Computed values

Sr<sub>2</sub>HfTiO<sub>6</sub> (#25) by DFT-PBEsol => largest Hf–ligand distance in the first coordination shell 2.064 Å
PbHf<sub>3</sub>Se<sub>8</sub> (#65) by DFT-PBEsol => largest Hf–ligand distance in the first coordination shell 2.727 Å
HfGe<sub>2</sub>SiO<sub>8</sub> (#6), -1.6% biaxial strain parallel to (001) by DFT-PBEsol => largest Hf–ligand distance in the first coordination shell 2.102 Å, strain along the (001) plane normal 1.752 %
W4Hf3Si5 (Cm), +0.75% biaxial strain in the (001) plane by DFT-PBE => largest Hf–ligand distance in the first coordination shell 3.600 Å, strain along the (001) plane normal -0.595 %
HfV<sub>3</sub>Si<sub>8</sub> (#38), uniaxial [001] strain of -1.5% by DFT-PBEsol => largest Hf–ligand distance in the first coordination shell 2.819 Å, mean ε<sub>trans</sub> 0.406 %
HfZr<sub>3</sub>O<sub>8</sub> (#25), +0.8% biaxial strain parallel to (100) by DFT (r2SCAN) => largest Hf–ligand distance in the first coordination shell 2.062 Å, strain along the (100) plane normal -0.613 %
HfZrNb2O8 (Amm2), -2% biaxial strain in the (001) plane by DFT (r2SCAN) => largest Hf–ligand distance in the first coordination shell 2.352 Å, strain along the (001) plane normal 1.162 %
HfWO<sub>4</sub> (#7), +1.6% biaxial strain parallel to (010) by DFT-PBE => largest Hf–ligand distance in the first coordination shell 2.209 Å, strain along the (010) plane normal -1.451 %
HfTaMoSi6 (P2), +2.4% biaxial strain in the (100) plane by DFT-PBEsol => largest Hf–ligand distance in the first coordination shell 2.869 Å, strain along the (100) plane normal -0.981 %
HfZrN2 (Pmmn), +1% biaxial strain in the (001) plane by DFT (r2SCAN) => largest Hf–ligand distance in the first coordination shell 2.275 Å, strain along the (001) plane normal -0.521 %
HfVMn (Imma), +2% uniaxial strain along [001] by DFT-PBE => largest Hf–ligand distance in the first coordination shell 3.101 Å, mean ε<sub>trans</sub> -0.699 %
HfNbTi<sub>2</sub>Si<sub>4</sub> (#47), at p = 2.5 GPa by DFT-PBEsol => largest Hf–ligand distance in the first coordination shell 2.895 Å, ΔV/V<sub>0</sub> -1.716 %
HfTi<sub>4</sub>N<sub>5</sub> (#71) by DFT-PBE => largest Hf–ligand distance in the first coordination shell 2.205 Å
HfZrO<sub>4</sub> (#65), +3% biaxial strain parallel to (001) by DFT-PBEsol => largest Hf–ligand distance in the first coordination shell 2.134 Å, strain along the (001) plane normal -1.724 %
Hf<sub>2</sub>Ti<sub>2</sub>VN<sub>5</sub> (#12), +2% biaxial strain parallel to (001) by DFT (r2SCAN) => largest Hf–ligand distance in the first coordination shell 2.269 Å, strain along the (001) plane normal -1.266 %
HfTiSi<sub>2</sub> (#26), uniaxial [100] strain of -1.2% by DFT-PBEsol => largest Hf–ligand distance in the first coordination shell 2.852 Å, mean ε<sub>trans</sub> 0.370 %
HfSiO4 (Fmmm), +1.2% biaxial strain in the (100) plane by DFT-PBEsol => largest Hf–ligand distance in the first coordination shell 1.946 Å, strain along the (100) plane normal -1.301 %
HfTiGe2 (Pmma), +1% biaxial strain in the (001) plane by DFT-PBEsol => largest Hf–ligand distance in the first coordination shell 3.057 Å, strain along the (001) plane normal -1.414 %
HfSnS<sub>4</sub> (#65), +2% biaxial strain parallel to (001) by DFT-PBE => largest Hf–ligand distance in the first coordination shell 2.642 Å, strain along the (001) plane normal -1.370 %
Hf<sub>2</sub>TiGeSi<sub>4</sub> (#6), uniaxial [010] strain of +1.2% by DFT-PBE => largest Hf–ligand distance in the first coordination shell 3.119 Å, mean ε<sub>trans</sub> -0.368 %
Hf<sub>2</sub>TiVO<sub>8</sub> (#3), uniaxial [010] strain of -2.4% by DFT-PBEsol => largest Hf–ligand distance in the first coordination shell 2.096 Å, mean ε<sub>trans</sub> 1.052 %
HfPdSe<sub>4</sub> (#10), +1% biaxial strain parallel to (100) by rev-vdW-DF2 => largest Hf–ligand distance in the first coordination shell 2.682 Å, strain along the (100) plane normal -1.156 %
HfZrTi<sub>2</sub>O<sub>8</sub> (#12), uniaxial [001] strain of -1.5% by DFT-PBE => largest Hf–ligand distance in the first coordination shell 2.105 Å, mean ε<sub>trans</sub> 0.537 %
Hf<sub>2</sub>ZrTiO<sub>8</sub> (#25), uniaxial [100] strain of +1.5% by DFT-PBE => largest Hf–ligand distance in the first coordination shell 2.160 Å, mean ε<sub>trans</sub> -0.472 %
Hf₂TiRuN₄ (Pmmm, no. 47), at 2 GPa by DFT-PBE => largest Hf–ligand distance in the first coordination shell 2.227 Å, ΔV/V<sub>0</sub> -0.724 %
HfZrTa<sub>2</sub>O<sub>8</sub> (#6), uniaxial [100] strain of -3% by DFT (r2SCAN) => largest Hf–ligand distance in the first coordination shell 2.209 Å, mean ε<sub>trans</sub> 1.048 %
HfSn<sub>3</sub>O<sub>8</sub> (#21), -2.25% biaxial strain parallel to (001) by DFT (r2SCAN) => largest Hf–ligand distance in the first coordination shell 2.092 Å, strain along the (001) plane normal 2.661 %
Hf4ZrO10 (C2/m), at 10 GPa by DFT-PBEsol => largest Hf–ligand distance in the first coordination shell 2.155 Å, ΔV/V<sub>0</sub> -3.401 %
Hf3CoRu2B3 (Amm2), +1% biaxial strain in the (100) plane by DFT-PBEsol => largest Hf–ligand distance in the first coordination shell 2.805 Å, strain along the (100) plane normal -0.750 %
Hf<sub>5</sub>Zr<sub>2</sub>N<sub>7</sub> (#12), at p = 6 GPa by DFT-PBE => largest Hf–ligand distance in the first coordination shell 2.269 Å, ΔV/V<sub>0</sub> -2.154 %
HfZr<sub>2</sub>Ti<sub>2</sub>N<sub>5</sub> (#71), +0.5% biaxial strain parallel to (001) by DFT-PBEsol => largest Hf–ligand distance in the first coordination shell 2.224 Å, strain along the (001) plane normal -0.331 %
HfTiO<sub>4</sub> (#31), at p = 10 GPa by DFT-PBE => largest Hf–ligand distance in the first coordination shell 2.071 Å, ΔV/V<sub>0</sub> -4.258 %